Pd in place of one Nb atom 1.2 Å below the Si-terminated NbSi2(10-12) surface by RPBE on rescaled rev-vdW-DF2 geometries (remark: the same calculation in rev-vdW-DF2 missed its lab check on pure metals) -> reaction energy ΔE for host + Pd(s) → Pd-substituted host + Nb(s) 0.50 eV, energy change on moving the impurity to this site from an equivalent site 4.1 Å below the surface -1.22 eV
CoSi₂(110) slab with one Ga atom substituted at the Co site 1.9 Å below its Co/Si-terminated surface by r²SCAN+rVV10 on rescaled rev-vdW-DF2 geometries (remark: the same calculation in rev-vdW-DF2 missed its lab check on pure metals; metastable, as a structure with a displaced host atom lies lower) -> reaction energy for substituting Ga for Co, consuming GaH₃(g) and releasing 3/2 H₂(g) and ferromagnetic Co(s) 0.52 eV, energy change on moving the impurity to this site from an equivalent site 3.8 Å below the surface -0.15 eV
Zr-doped Ru(10-10) (one substitutional dopant, site 4.6 Å below the surface) by RPBE on rescaled rev-vdW-DF2 geometries (remark: the same calculation in rev-vdW-DF2 missed its lab check on pure metals) -> reaction energy ΔE for host + Zr(s) → Zr-substituted host + Ru(s) -0.39 eV